ZnAu2La5 in I4/mcm, tetragonal / r2SCAN / Js 0.038 T / degree of spin polarisation at the Fermi energy 13 %
ScNi8 in I4/mmm / r2SCAN / Js 0.46 T / degree of spin polarisation at the Fermi energy -63 %
V4NiCuO12 in C2, monoclinic / r²SCAN+U / Js 0.15 T
KHgS2O8 in P-3, trigonal / r2SCAN / Js 0.067 T / degree of spin polarisation at the Fermi energy -100 %
PtV5Te12 in Cm / r²SCAN+rVV10 / Js 0.19 T / degree of spin polarisation at the Fermi energy 36 %
MnCoNiIn in F-43m / r2SCAN / Js 1.13 T / degree of spin polarisation at the Fermi energy 22 %
TlFe2Br6Cl2 in P-3 / r²SCAN+U+rVV10 / Js 0.28 T
EuCdO2H2Cl2 in P3m1, trigonal / r2SCAN / Js 0.61 T / degree of spin polarisation at the Fermi energy 87 %